Simulation summary

Compound & Case & Method & Remark & Result \\
\hline
Al substituting for one Ti atom at a depth of 5.1 Å in Si/Ti-terminated TiSi(210) & axes b < c < a & rev-vdW-DF2 & - & height of Al relative to the top atomic plane of the clean surface -5.19 Å; off-site displacement of Al 0.12 Å; r(Al–nearest Si) 2.50 Å; Al Bader charge 1.67 e; maximum host-atom displacement 0.07 Å \\
substitutional Al atom in the top layer of Pd(111) & - & rev-vdW-DF2 & - & height of Al relative to the top atomic plane of the clean surface -0.19 Å; off-site displacement of Al 0.19 Å; r(Al–nearest Pd) 2.60 Å; Al Bader charge 1.62 e; maximum host-atom displacement 0.06 Å \\
Al substituting for one Ti atom 1.3 Å beneath the Si-terminated (021) surface of C49-TiSi$_2$ & axes a < c < b, Al relaxes off the site & rev-vdW-DF2 & the real surface would probably be partly covered by its own adatoms & height of Al relative to the top atomic plane of the clean surface -0.20 Å; off-site displacement of Al 1.11 Å; r(Al–nearest Si) 2.54 Å; r(Al–nearest Ti) 3.10 Å; Al Bader charge 1.30 e; maximum host-atom displacement 0.33 Å \\
Al in place of one Ir atom 1.8 Å below the Ir(100) surface & - & rev-vdW-DF2 & the real surface reconstructs, unlike this one & height of Al relative to the top atomic plane of the clean surface -1.86 Å; off-site displacement of Al 0.04 Å; r(Al–nearest Ir) 2.63 Å; Al Bader charge 2.17 e; maximum host-atom displacement 0.05 Å \\
Al substituting for one Mo atom at a depth of 4.6 Å in Mo(100) & - & rev-vdW-DF2 & - & height of Al relative to the top atomic plane of the clean surface -4.60 Å; off-site displacement of Al 0.00 Å; r(Al–nearest Mo) 2.74 Å; Al Bader charge 0.93 e; maximum host-atom displacement 0.07 Å \\
one Al-for-Si substitution 4.5 Å deep in IrSi(011) with Si termination & b < a < c setting & rev-vdW-DF2 & - & height of Al relative to the top atomic plane of the clean surface -4.49 Å; off-site displacement of Al 0.03 Å; r(Al–nearest Ir) 2.47 Å; r(Al–nearest Si) 2.72 Å; Al Bader charge 2.02 e; maximum host-atom displacement 0.10 Å \\
Al_Rh in RhSi(011) (structure type MnP, Si termination, depth 3.3 Å) & b < a < c setting & rev-vdW-DF2 & - & height of Al relative to the top atomic plane of the clean surface -3.13 Å; off-site displacement of Al 0.21 Å; r(Al–nearest Si) 2.54 Å; r(Al–nearest Rh) 2.63 Å; Al Bader charge 1.85 e; maximum host-atom displacement 0.31 Å \\
Al in place of one Pt atom 4.6 Å below the Pt(111) surface & - & rev-vdW-DF2 & - & height of Al relative to the top atomic plane of the clean surface -4.57 Å; off-site displacement of Al 0.01 Å; r(Al–nearest Pt) 2.71 Å; Al Bader charge 2.12 e; maximum host-atom displacement 0.08 Å \\